First-principles data

Calculations on C8H2Cu2N12O (space group C2/c) with r2SCAN+rVV10 yield a mean atoms-in-molecules (AIM) basin volume for Cu of 9.3 Å³, a mean atoms-in-molecules (AIM) basin volume for C of 7.1 Å³, a mean atoms-in-molecules (AIM) basin volume for O of 15.7 Å³, a mean atoms-in-molecules (AIM) basin volume for N of 18.1 Å³ and a mean atoms-in-molecules (AIM) basin volume for H of 2.1 Å³.
With r2SCAN+rVV10, we obtain for AgCuZnGeTe₄ (space group I-4) a DOS at EF with SOC of 0.05 per eV per atom.
Calculations on Y₂Ni₅Zn₁₂ (space group R-3m) with r2SCAN yield an Y-4d N(EF) per eV per Y atom of 0.99, a Ni-3d N(EF) per eV per Ni atom of 0.75 and a Zn-3d N(EF) per eV per Zn atom of 0.012.
Calculations on La₃BiO₆ (space group R-3) with r2SCAN shifted to the HSE06 gap + SOC yield a refractive index for 589 nm light polarised normal to the c axis of 2.20 and a RI at 589 nm (along c) of 2.16.
With r2SCAN shifted to the HSE06 gap, we obtain for Ba₂Ti₆O₁₁N₂ (space group Cm) a refractive index n (λ → ∞) of 2.29, an optical dielectric constant of 5.24, an optical constant n at 589 nm of 2.40, a Δn (long-wavelength limit) of 0.163, a birefringence at 589 nm of 0.210 and an Abbe number of 15.
Calculations on LiSr₃RuO₆ (space group R-3c) with r2SCAN shifted to the HSE06 gap yield a lowest photon energy with direct absorption coefficient α_dir ≥ 1 μm⁻¹ of 2.93 eV, a calculated absorption onset relative to the band gap of 0.00 eV, a lowest photon energy with direct absorption coefficient α_dir ≥ 10 μm⁻¹ of 3.03 eV, an optical absorption coefficient for vertical transitions at a wavelength of 589 nm of 0.00 per μm and a photovoltaic efficiency limit of a 0.5 μm film from direct optical transitions of 4.5 %.
Calculations on CuCd₃Cl₈ (space group C2/m) with HSE06 yield a calculated VBM–CBM gap of 2.5 eV.
With r2SCAN, we obtain for Co4Ir (space group I4/m) a magnetic moment of 1.7 μ_B/atom.